Simulation summary

Ir<sub>2</sub>TiAl in I4/mmm was studied in r2SCAN, where its formation energy per atom equals -1.08 eV per atom.

Within r2SCAN, Ag<sub>5</sub>BiS<sub>6</sub> in C2/m is found to have a formation energy per atom of -0.10 eV per atom.

BaPt<sub>2</sub>InSn in P2<sub>1</sub>/m was studied in r2SCAN, where its formation energy per atom equals -0.85 eV per atom.

Within r²SCAN+rVV10, C<sub>6</sub>H<sub>6</sub>N<sub>4</sub>NiS<sub>2</sub> in P2<sub>1</sub>2<sub>1</sub>2<sub>1</sub> is found to have a formation energy per atom of 0.03 eV per atom.

Within r2SCAN, Ti<sub>6</sub>MoSb<sub>2</sub> in P-62m is found to have a formation energy per atom of -0.31 eV per atom.

Within r²SCAN+U, LaCe<sub>2</sub>O<sub>4</sub>I in P4/mmm is found to have a formation energy per atom of -3.52 eV per atom.

Within r2SCAN, Ca4PtBi in C2/c is found to have a formation energy per atom of -0.79 eV per atom.

Within r²SCAN+U, LaMn<sub>2</sub>CmO<sub>6</sub> in Pmc2<sub>1</sub> is found to have a formation energy per atom of -2.94 eV per atom.

Zr<sub>4</sub>C<sub>2</sub>SbSe in P-6m2 was studied in r2SCAN, where its formation energy per atom equals -1.15 eV per atom.

Sr3Fe2OsO9 in P-3m1 was studied in r²SCAN+U, where its formation energy per atom equals -2.31 eV per atom.

Within r²SCAN+rVV10, Ba2ScSnTe5 in Cmc21 is found to have a formation energy per atom of -1.37 eV per atom.

Within r²SCAN+rVV10, Fr<sub>2</sub>Se<sub>2</sub>O<sub>5</sub> in Cm is found to have a formation energy per atom of -1.35 eV per atom.

Within r²SCAN+rVV10, Yb<sub>2</sub>MgSe<sub>4</sub> spinel is found to have a formation energy per atom of -1.73 eV per atom.

lead sulfide (PbS) in P6<sub>3</sub>mc was studied in r²SCAN+rVV10, where its formation energy per atom equals -0.61 eV per atom. When PbS (Fm-3m) is measured, the formation enthalpy is -23.5 kcal/mol, or -0.51 eV/atom (298 K).

Within r2SCAN, Mn<sub>2</sub>FeGe in P4/mmm is found to have a formation energy per atom of -0.11 eV per atom.

In<sub>6</sub>Ga<sub>8</sub>Sn in R-3 was studied in r2SCAN, where its formation energy per atom equals 0.08 eV per atom.